DFT results

Formula, System, Theory, Remark, Result
tin on the silicon site near the SiO2/Si3N4 interface, "1.2 Å into the amorphous SiO2 from interface 2, at a site bonded to 1 N + 3 O", HSE06 hybrid DFT, one site in one model; this method missed its lab check; includes rebonding, vertical level above valence band of amorphous Si3N4 (charge -1 to -2) 4.35 eV; relaxation energy after the vertical transition (charge -1 to -2) 1.52 eV; vertical level above valence band of amorphous Si3N4 (charge -2 to -1) 1.11 eV; relaxation energy after the vertical transition (charge -2 to -1) 1.72 eV; mass-weighted displacement ΔQ between the charge states (-1/-2) 5.5 amu^½ Å
amorphous GaZnO_x (Ga/Zn = 1/1), "O atom (bonded to 1 Ga and 2 Zn; 3.66 Å from the defect) at an O vacancy holding one H (charge +1; as H on metal; the missing O was bonded to 1 Ga and 3 Zn; nearest metals Zn at 1.7 Å, Zn at 2.0 Å, Ga at 2.1 Å, Zn at 2.9 Å and Ga at 3.4 Å)", r2SCAN meta-GGA, "not checked against measurements; a learned potential made the glass; without the cell's charged background, about 0.2 eV higher per unit of positive charge; with the core hole its sign may differ", initial-state O 1s binding-energy shift (relative to its element's mean in the defect-free film) -0.36 eV; initial-state O 1s binding-energy shift (relative to the same atom without the defect) 0.11 eV